DFT results

r2SCAN run on Cs2LiAuF6 [No. 139], +2.25% [110]/[001] shear strain finished: mean nearest-neighbour (NN) spacing = 2.130 Å, minimum first-shell distance around Au = 1.940 Å, distance from gold to the furthest atom in its first coordination sphere = 1.940 Å
PBEsol run on Cs4Mg2Pb2As3P [No. 42], in the Cs4Mg2Cd2As3P lattice finished: mean nearest-neighbour (NN) spacing = 3.046 Å, Pb-site bond length averaged over the 4 nearest neighbours = 2.850 Å
HSE06 run on MgAg2GeSe4 [I-4], +1.6% uniaxial strain along [100], other dimensions held finished: mean nearest-neighbour (NN) spacing = 2.485 Å, minimum first-shell distance around Se = 2.381 Å, distance from selenium to the furthest atom in its first coordination sphere = 2.725 Å
r2SCAN run on In3BN2P2 [No. 6], in the Ga3BN2P2 lattice finished: mean nearest-neighbour (NN) spacing = 1.871 Å, mean distance between the In site and its first-shell neighbors = 2.103 Å